Simulation summary

WC predicts that orthorhombic RbAu2AsSe4 in I222, no. 23 (at a pressure of 1.5 GPa) (remark: doubtful: it relaxed to a cell whose proportions differ from the given one's by over 8%) has a computed band gap of 0.0 eV.
HSE06 hybrid DFT gives chalcopyrite CuGaS2 a computed min. direct gap of 2.146 eV. Experimentally, it has a band gap of 2.5 eV (chalcopyrite, 298 K).
r2SCAN+D3(BJ)-ATM predicts that In5PAs3Sb in Imm2 has an E_f of -0.3 eV/atom.
r2SCAN+SOC predicts that orthorhombic LaYCu2 in Amm2, no. 38 has a V/N of 23 Å³ per atom.
r2SCAN meta-GGA gives trigonal MgCd2STe2 in P3m1, no. 156 a bulk modulus B of 43 GPa.
DFT (PBEsol) gives cubic Mo6GaSb in Pm-3, no. 200 a Poisson's ratio (Voigt–Reuss–Hill average) of 0.288, a longitudinal sound speed in the polycrystalline material of 6.267 km s⁻¹, a v_t (polycrystal) of 3.417 km s⁻¹ and a θ_D from elastic constants of 455.0 K.
TASK gives tetragonal BaHgAsH in P4/nmm, no. 129 a DOS within ~0.2 eV of E_F of 0.134 states/eV per atom.
HSE06+BSE gives triclinic BaB2SiSe6 in P1, no. 1 an index of refraction n at a wavelength of 589 nm accounting for electron-hole attraction of 2.877.
r2SCAN+D3(BJ) gives GeSnS3Te in P3m1 a DOS within ~0.2 eV of E_F of 0.268 states/eV per atom.
r2SCAN meta-GGA gives Hg5S2SeTe2 in I-4m2 an E_f of -0.2 eV/atom.
r2SCAN meta-GGA predicts that cubic ordered Mg0.5Zn0.5NaF3 in Fm-3m, no. 225 has a ρ_calc of 3.404 g/cm3, a mean nearest-neighbour (NN) spacing of 2.115 Å, a lattice constant a of 7.868 Å and a mean distance d_avg of the 12 nearest atoms from the Na site of 2.782 Å.
r2SCAN meta-GGA predicts that monoclinic Ca2SeS2 in C2/m, no. 12 (remark: doubtful) has a low-frequency dielectric constant of 53.
GFN1-xTB (tight binding) gives Al3P2As in I-4m2 a shear modulus (VRH average) of 34.77 GPa, an aggregate Young's modulus Y (VRH) of 89.35 GPa, an elastic constant C11 of 123.7 GPa, an elastic constant C12 of 30.69 GPa, an elastic constant C13 of 53.97 GPa and an elastic constant C33 of 98.59 GPa.
HSE06 hybrid DFT predicts that cubic TaCoSi in F-43m, no. 216 has a computed band gap of 1.8 eV.
PBEsol+D3(BJ) gives orthorhombic ordered Mg0.5Hg0.5S0.75Te0.25 in Cmmm, no. 65 a V/N of 20 Å³ per atom.
r2SCAN meta-GGA predicts that orthorhombic GaAl3N3P in Amm2, no. 38 (-0.5% [010] uniaxial strain) has an E_strain of 0.259 meV/atom and a uniaxial stress (+ tensile, − compressive) of -1.206 GPa.
AM05 predicts that tetragonal MgAg2GeS4 in P-42m, no. 111 has an E_f of -0.5 eV/atom.
DFT (PBEsol) predicts that cubic Co3Ni in Pm-3m, no. 221 (at a pressure of 1.5 GPa) has a V/N of 10 Å³ per atom.
HSE06 hybrid DFT gives hexagonal Be2Nb in P6/mmm, no. 191 a θ_D from elastic constants of 757.5 K.
PBE0 gives Mg2SeTe in P3m1 a computed min. direct gap of 3.284 eV.
mBEEF gives tetragonal HfRhCuZn in I-4m2, no. 119 a V/N of 15 Å³ per atom.
HSE06 hybrid DFT predicts that rhombohedral LiFeHf2O6 in R3, no. 146 has a net spin moment of 0.5 μB per atom.
DFT (PBEsol) gives Ca2BaTe3 in P-3m1 a θ_D from elastic constants of 216.2 K.
r2SCAN+D3(BJ) gives orthorhombic ordered KNa0.5Li0.5S0.5Se0.5 in Pmm2, no. 25 ((100) plane strained biaxially by +0.5%) an E_strain of 0.225 meV/atom and a direction-averaged in-plane stress σ_ip (positive for tension) of 0.286 GPa.